First-principles data

With DFT (PBE), we obtain for Co2P [Fm-3m] (+2.25% biaxial strain in the (001) plane) a density of states N(E) averaged over approximately EF ± 0.2 eV of 0.547 states/eV per atom and a Fermi-surface average of vF of 4.692 10⁵ m/s. With r2SCAN meta-GGA, we obtain for ZrAgZnC2 [I-4m2, no. 119] a density of states N(E) averaged over approximately EF ± 0.2 eV of 0.406 states/eV per atom.